DFT (r2SCAN) predicts that cubic AgInSn in F-43m has a volume per atom of 25.9 Å³/atom.
hybrid DFT (HSE06) gives tetragonal CaZrPb2O6 in P4mm (constrained to the CaTiPb2O6 lattice) a calculated E_gap of 2.18 eV.
BLYP predicts that rhombohedral Sc4AgNi2Cd in R-3m (constrained to the Sc4AgNi2Zn lattice) has a calculated E_gap of 0.00 eV.
DFT-PBEsol gives tetragonal CoPd3 in P4/nmm (constrained to the CoNi3 lattice) an average DOS within approximately ±0.2 eV of the Fermi level of 1.179 states/eV per atom, a spin polarization around the Fermi energy of 0.07 %, a G_Hill of 188.8 GPa, an E_VRH of 519.4 GPa, an elastic stiffness c11 of 1100 GPa and an elastic stiffness c12 of 413.4 GPa.
r2SCAN+rVV10 gives trigonal Pd3ZrSSe4 in P3m1 an enthalpy of formation of -0.58 eV atom⁻¹.
SCAN gives tetragonal Li2HgSiSe4 in I-42m (remark: doubtful: it includes the strain energy of another functional's geometry) an enthalpy of formation of -0.81 eV atom⁻¹.
vdW-DF2 predicts that V3Se2Te4 in P-6m2 has a largest atomic spin magnetic moment of 0.918 μ_B.
DFT-PBEsol predicts that rhombohedral Ba4Pd4Li3CdZn4 in R3m has an average DOS within approximately ±0.4 eV of the Fermi level of 0.542 states/eV per atom, a G_Hill of 14.93 GPa, an E_VRH of 39.92 GPa, an elastic stiffness c11 of 78.98 GPa, an elastic stiffness c12 of 43.45 GPa and an elastic stiffness c13 of 23.09 GPa.
PET-MAD-S 1.6 (machine-learned potential) gives monoclinic Al6Sb5As in Cm an enthalpy of formation of -0.31 eV atom⁻¹.
hybrid DFT (HSE06) gives Ru3PtNi2 in P3m1 a calculated E_gap of 0.00 eV.
DFT (r2SCAN) gives WRhPd6 in P4/mmm a Debye temperature from elastic constants of 358.0 K.
PET-MAD-S 1.6 (machine-learned potential) gives tetragonal Mg3Hg2S3Te2 in I-4m2 a lowest optical-branch frequency at the BZ center (negative for an imaginary mode) of 28.89 1/cm.
DFT (r2SCAN) predicts that rhombohedral Pb2CdSnTe4 in R3m (-1% strain applied along the [0001] axis) has a calculated E_gap of 0.39 eV.
hybrid DFT (HSE06) predicts that orthorhombic In3Se in Imm2 has an average DOS within approximately ±0.2 eV of the Fermi level of 0.266 states/eV per atom and an average vF of 9.847 10⁵ m/s.
DFT (r2SCAN) gives monoclinic Mg5B3O9F in Cm an electron band mass of 0.47 m₀.
r2SCAN+D3(BJ)-ATM predicts that triclinic C16H4I4N4 in P-1 has an enthalpy of formation of 0.17 eV atom⁻¹.
HSE06+D3 gives C2H4N2Te2 in P21/c a volume per atom of 16.5 Å³/atom.
DFT (r2SCAN) predicts that monoclinic ScAu6Zn in C2/m (ordered, space group P4/mmm) has an average DOS within approximately ±0.4 eV of the Fermi level of 0.461 states/eV per atom.
PBEsol+DMFT predicts that tetragonal WTiO4 in I41md has a largest local d moment surviving at long times in the paramagnet of 0.086 μ_B, a maximum short-time (τ = 0) d-shell moment of 1.223 μ_B and a mass enhancement factor of 1.055.
hybrid DFT (HSE06) gives BaBi2HfO6 in R3 (on the lattice of SrBi2HfO6) a mean nearest-neighbour distance of 2.177 Å and a ⟨dNN⟩ (Ba site, 6-fold coordination) of 2.669 Å.
MACE-MPA-0 (machine-learned potential) gives Ti4RuAu in P4/mmm a compression modulus of 156 GPa.
optPBE-vdW predicts that monoclinic SiGe5O12 in Cm has a calculated E_gap of 3.56 eV.
DFT (r2SCAN) predicts that tetragonal LaAu2ZnIn in P4/nmm has a volume per atom of 22.7 Å³/atom.
SOGGA predicts that orthorhombic CrSiO3 in Pmma (constrained to the ZnSiO3 lattice) has a harmonic average of the effective mass of holes over crystal directions of 2.045 m₀ and a largest atomic spin magnetic moment of 3.576 μ_B.
DFT (r2SCAN) gives cubic Na2LiCoH6 in Fm-3m a G_Hill of 38.38 GPa, an E_VRH of 89.66 GPa, an elastic stiffness c11 of 86.64 GPa, an elastic stiffness c12 of 24.21 GPa and an elastic stiffness c44 of 44.06 GPa.
DFT (r2SCAN) gives monoclinic Ni5Co2Cu4 in Cm an enthalpy of formation of 0.07 eV atom⁻¹.
MACE-MPA-0 (machine-learned potential) predicts that orthorhombic Cr2NiB2 in Immm has a volume per atom of 8.7 Å³/atom.
DFT-PBEsol predicts that rhombohedral zinc silicon nitride in R3m has an electron band mass of 0.22 m₀.
r2SCAN+rVV10 predicts that tetragonal Sr5Mn5O13 in P4/m (remark: not the ground state) has a net spin moment of 0.83 μB/atom.
DFT-PBEsol predicts that orthorhombic Cu3BrI2 in Imm2 (remark: doubtful) has a mean clamped-ion dielectric constant of 6.669 and a directionally averaged long-wavelength refractive index of 2.583.
DFT-PBEsol gives tetragonal Mg3LiHg2 in P4/mmm a volume per atom of 19.9 Å³/atom.
DFT (r2SCAN) gives Zr3IrCoNiAl3 in P-6 an average DOS within approximately ±0.4 eV of the Fermi level of 0.504 states/eV per atom.